Computed values

According to r2SCAN+rVV10, the hydroxylated (1̄11) surface of monoclinic HfO₂ (2.3 μ1-OH and 2.3 bridging OH per nm²) with 1.5 HF per nm² adsorbed (1.31 nm² cell) (remark: from a provisional projection) has an initial-state average ICOHP of the back bonds to O left unbroken, for surface Hf that gains 1 added F neighbours of -4.87 eV and a final-state average ICOHP of the unbroken back bonds to O of surface Hf atoms having 1 added F neighbors of -4.22 eV.
According to transition-state theory on optB88-vdW//r2SCAN+rVV10, Mo(CO)6 adsorbed on a full inhibitor layer of butylphosphonic acid (bound by BuPO3H2 → PC4H10O3* + ½ H2; 5.9 per nm²), less one molecule per cell, on bare Mo(110) slab (1.54 nm² cell) (remark: not checked against measurements; the reference layer relaxed to a lower form; with estimated vibrations) has a log10 of the rate coefficient for molecular desorption in s⁻¹ at 150 °C of 10.7, a log10 of the rate coefficient for molecular desorption in s⁻¹ at 250 °C of 11.8 and a log10 of the rate coefficient for molecular desorption in s⁻¹ at 350 °C of 12.5.
At the DFT-r2SCAN level, an O atom (bonded to 2 In and 1 Zn; to 2 In, 1 Ga and 1 Zn without the defect; 3.27 Å from the defect) at interstitial H (charge -1; as a hydroxyl; nearest metals Ga at 2.4 Å, Zn at 2.5 Å, Ga at 2.5 Å, Zn at 2.7 Å and Zn at 2.8 Å) in a-InGaZnO₄ model prepared by cooling at 3 K/ps (remark: such values missed their lab check; a learned potential made the glass; it may ionize in a larger cell; metals trap two of the electrons, and in HSE06 such forms are almost never as stable as charge +1; includes a lasting rearrangement of the glass) shows a ¹⁷O C_Q of 1.85 MHz and a ηQ of 0.13.
At the transition-state theory on r2SCAN+rVV10 level, a single Mo atom adsorbed on the Ru(0001) surface at 1/4 ML S coverage (remark: not checked against measurements; the added element's arrangement is assumed; the prefactor is assumed, and may be tenfold off) shows a single-path hopping rate in the most favourable direction at 25 °C of 0.00071 s⁻¹, a single-path hopping rate in the most favourable direction at 100 °C of 1.4 s⁻¹, a single-path hopping rate in the most favourable direction at 250 °C of 9000 s⁻¹ and a single-path hopping rate in the most favourable direction at 400 °C of 1.2e+06 s⁻¹.
According to optB88-vdW//rev-vdW-DF2, the reaction SiH2F* → SiH2* + F* on Ni/Si-terminated NiSi(111) (remark: not checked against measurements) has a reaction energy relative to isolated adsorbed species, without coadsorbate interactions of -0.46 eV.
According to HSE06-D3(BJ)//r2SCAN+rVV10, RuO4 adsorbed on methylated amorphous SiO2 (a model of SiOCH), with 2.8 Si-CH3 and 1.4 OH per nm² (1.45 nm² cell) (remark: not checked against measurements; a lower, reacted state exists; one patch of a glass that a learned potential made; the slab may have a lower form) has a non-dissociative adsorption energy (negative if bound) of -0.70 eV.
According to DFT-r2SCAN, the point defect Ni_{Ga} in beta-Ga₂O₃ (space group C2/m, #12) (on the Ga site with 6 O neighbours at a mean 2.00 Å, net spin 1 μB at charge 0 and 2 μB at charge -1) (remark: such values missed their lab check) has a reorganization energy in charge state 0, from the optimized geometry of charge state -1 of 0.92 eV, a mean number of phonons emitted (Huang–Rhys factor) on relaxing in charge state 0 from the charge -1 geometry of 17, an effective vibrational energy ħΩ of the charge 0 state along the 0/-1 configuration coordinate of 45 meV, a reorganization energy in charge state -1, from the optimized geometry of charge state 0 of 0.99 eV, a mean number of phonons emitted (Huang–Rhys factor) on relaxing in charge state -1 from the charge 0 geometry of 20 and an effective vibrational energy ħΩ of the charge -1 state along the 0/-1 configuration coordinate of 43 meV.
At the DFT-r2SCAN level, ZrO₂ in the tetragonal P42/nmc structure with Y replacing 6.25% of the cations, charge-balanced by vacancies on 1.56% of the O sites (clamped to the polar phase's (001) plane at -3% biaxial strain, in its own lowest orientation, one quasi-random Zr30Y2O63 cell) (remark: not checked against measurements) shows a shortest pseudocubic lattice parameter of 4.935 Å, an intermediate pseudocubic lattice parameter of 5.137 Å and a longest pseudocubic axis of 5.253 Å.